Computed values

We ran r2SCAN+rVV10 on GaBiO₂ (space group Pna2₁, no. 33) and found that its formation energy is -1.26 eV/atom. We ran r2SCAN+U on TcTi₂O₆ (space group P2₁/c, no. 14) and found that its largest atomic moment is 1.61 μB, its magnetisation is 0.00 T and its lead of parallel spins over the best other order is -96 meV per magnetic atom.